Computed values

bare Mo(110), Cl atom (bonded to 3 Mo of the surface; one of 4 alike) of reacted WCl5 (split into ClW (on Mo) and 4 × Cl (on Mo)), coverage 0.89 per nm²
functional: PBEsol ΔSCF on r2SCAN+rVV10 geometries
remark: not checked against measurements; other products may be lower
BE(Cl 2p3/2) + Φ(adsorbate-free surface) − BE(Cl 2p3/2, Cl bonded to H in HCl gas): -3.20 eV

MgO(100) (clean surface), Cl atom (bonded to Ti, and to Mg of the surface; one of 4 alike) of intact adsorbed TiCl4, surface concentration Γ = 0.71 nm⁻²
functional: PBEsol ΔSCF on r2SCAN+rVV10 geometries
remark: not checked against measurements; a bond of the surface opens
chemical shift ΔEb of the chlorine 2p3/2 binding energy relative to chlorine bonded to titanium in TiCl4 vapour: -2.70 eV

RuAl(110) (clean surface), Cl atom (in BCl2; bonded to B, and to Ru of the surface; one of 2 alike) of reacted BCl3 (split into BCl2 (on Ru) and Cl (on Al and Ru)), surface concentration Γ = 1.00 nm⁻²
functional: RPBE ΔSCF on r2SCAN+rVV10 geometries
remark: not checked against measurements; other products may be lower
BE(Cl 2p3/2) + Φ(adsorbate-free surface) − BE(Cl 2p3/2, Cl bonded to B in BCl3 gas): -2.97 eV

amorphous InGaZnO4 with 6.9 OH per nm², Cl atom (in a molecule with no bond to the surface; accepting 2 H bonds from O) of intact adsorbed SiMe3Cl, coverage 0.86 per nm²
functional: PBEsol ΔSCF on r2SCAN+rVV10 geometries
remark: not checked against measurements; one small patch, and a learned potential made the glass; the surface is metastable, as it has a lower form; partly dissociated, with a bond stretched by over 18%; at best metastable, as a reacted form is lower
ΔBE(Cl 2p3/2) relative to gas-phase (CH3)3SiCl (Cl bonded to Si): -2.86 eV

α-Al2O3 (0001) (hydroxylated, bridging OH: 15.3 nm⁻²), Cl atom (in C3H7Cl2Si; bonded to Si; accepting an H bond from O; one of 2 alike) of the adsorbed product of the step O-H* + Si(nPr)Cl3 → O-Si(nPr)Cl2* + HCl, surface concentration Γ = 0.73 nm⁻²
functional: r2SCAN ΔSCF on r2SCAN+rVV10 geometries
remark: not checked against measurements; the product may have lower forms
core-level Cl 2p3/2 binding-energy shift (relative to Cl bonded to Si in gaseous Si(nPr)Cl3): -2.22 eV
initial-state part of the Cl 2p3/2 shift (relative to Cl bonded to Si in gaseous Si(nPr)Cl3): -1.31 eV
final-state (screening) part of the Cl 2p3/2 shift (relative to Cl bonded to Si in gaseous Si(nPr)Cl3): -0.91 eV

clean c-TaN(100) with a distorted structure, Cl atom (bonded to Ta of the surface) of reacted HCl (split into Cl (on Ta) and H (on Ta)), surface concentration Γ = 0.65 nm⁻²
functional: RPBE ΔSCF on r2SCAN+rVV10 geometries
remark: not checked against measurements; the thin slab distorts; the surface is metastable, as it has a lower form; the slab is probably too thin, so it may be 0.4 eV off; other products may be lower
BE(Cl 2p3/2) + Φ(adsorbate-free surface) − BE(Cl 2p3/2, Cl bonded to H in HCl gas): -5.76 eV

AlN(0001) with 75% NH2 and 25% NH3 on the top-layer Al sites, Cl atom (bonded to Al of the surface; accepting 4 H bonds from N) of reacted Si2Cl6 (split into Cl5H2NSi2 (with NH2 from the slab, with no bond to the surface) and Cl (on Al)), surface concentration Γ = 1.00 nm⁻²
functional: PBEsol ΔSCF on r2SCAN+rVV10 geometries
remark: not checked against measurements; the slab has an unscreened polarization field; other products may be lower
chemical shift ΔEb of the chlorine 2p3/2 binding energy relative to chlorine bonded to silicon in Si2Cl6 vapour: -3.45 eV

(2×2)-O_fcc/Ir(111) at θ_O = 0.25, Cl atom (bonded to W, and to Ir of the surface; one of 2 alike) of intact adsorbed WCl5, surface concentration Γ = 0.98 nm⁻²
functional: PBEsol ΔSCF on r2SCAN+rVV10 geometries
remark: not checked against measurements; a bond of the surface opens
BE(Cl 2p3/2) + Φ(adsorbate-free surface) − BE(Cl 2p3/2, Cl bonded to H in HCl gas): -3.28 eV

hydroxylated monoclinic HfO2(-111) surface (2.3 terminal OH/nm², 2.3 bridging OH/nm²), Cl atom (bonded to Si, and to Hf of the surface; Cl-Si 2.14 Å, Cl-surface Hf 2.99 Å) of intact adsorbed SiCl4, surface concentration Γ = 0.76 nm⁻²
functional: PBEsol ΔSCF on r2SCAN+rVV10 geometries
remark: not checked against measurements; at best metastable, as a reacted form is lower
chemical shift ΔEb of the chlorine 2p3/2 binding energy relative to chlorine bonded to silicon in SiCl4 vapour: -1.82 eV

Ru(0001) slab with H adatoms in threefold fcc sites at full monolayer coverage, Cl atom (bonded to Al; one of 3 alike) of intact adsorbed AlCl3, surface concentration Γ = 0.99 nm⁻²
functional: RPBE ΔSCF on r2SCAN+rVV10 geometries
remark: not checked against measurements
BE(Cl 2p3/2) + Φ(adsorbate-free surface) − BE(Cl 2p3/2, Cl bonded to Al in AlCl3 gas): -3.58 eV

clean NiSi(010) slab (Miller indices referred to the Pnma cell with b shortest), Cl atom (bonded to Al) of intact adsorbed AlCl3, surface concentration Γ = 0.89 nm⁻²
functional: PBEsol ΔSCF on r2SCAN+rVV10 geometries
remark: not checked against measurements; the thin slab distorts; the surface is metastable, as it has a lower form; a charge-transfer final state, so the main line may lie higher
BE(Cl 2p3/2) + Φ(adsorbate-free surface) − BE(Cl 2p3/2, Cl bonded to Al in AlCl3 gas): -2.80 eV

bare anatase TiO2(101), Cl atom (in Cl3Hf; bonded to Hf, and to Ti of the surface; one of 2 alike) of the adsorbed product of the step HfCl4 → HfCl3* + Cl*, coverage 0.86 per nm²
functional: PBEsol ΔSCF on r2SCAN+rVV10 geometries
remark: not checked against measurements; the product may have lower forms
chemical shift ΔEb of the chlorine 2p3/2 binding energy relative to chlorine bonded to hafnium in HfCl4 vapour: -2.38 eV

clean Si(100)-p(2×2) surface with asymmetric dimers, Cl atom (bonded to Si of the surface; one of 3 alike) of reacted PCl3 (split into P (on Si) and 3 × Cl (on Si)), surface concentration Γ = 0.85 nm⁻²
functional: HSE06 ΔSCF on r2SCAN+rVV10 geometries
remark: not checked against measurements; other products may be lower
chemical shift ΔEb of the chlorine 2p3/2 binding energy relative to chlorine bonded to phosphorus in PCl3 vapour: -2.43 eV

H:Si0.5Ge0.5(100)-(2×1) with both atoms of every dimer singly H-terminated, Cl atom (in ClOS; bonded to S) of reacted SOCl2 (split into ClOS (on Si) and Cl (on Ge)), surface concentration Γ = 0.82 nm⁻²
functional: PBEsol ΔSCF on r2SCAN+rVV10 geometries
remark: not checked against measurements; one random arrangement of the alloy; other products may be lower; less sure, as electrons probably drifted into a level that the hole pulls down
chemical shift ΔEb of the chlorine 2p3/2 binding energy relative to chlorine bonded to sulfur in SOCl2 vapour: -2.19 eV

clean W(110) surface, Cl atom (bonded to 3 W of the surface; one of 2 alike) of reacted Cl2 (split into 2 × Cl (on W)), surface concentration Γ = 0.88 nm⁻²
functional: RPBE ΔSCF on r2SCAN+rVV10 geometries
remark: not checked against measurements; other products may be lower
Cl 2p3/2 core-level shift (CLS) in binding energy from Cl bonded to Cl in the free Cl2 molecule, after addition of the adsorbate-free work function: -3.48 eV

dried a-SiO2 slab with a free OH coverage of 1.4 nm⁻² and strained Si exposed at the surface, Cl atom (bonded to Si of the surface) of reacted AlCl3 (split into AlCl2 (on O) and Cl (on Si)), surface concentration Γ = 0.69 nm⁻²
functional: PBEsol ΔSCF on r2SCAN+rVV10 geometries
remark: not checked against measurements; one small patch, and a learned potential made the glass; the surface is metastable, as it has a lower form; other products may be lower
chemical shift ΔEb of the chlorine 2p3/2 binding energy relative to chlorine bonded to aluminum in AlCl3 vapour: -0.69 eV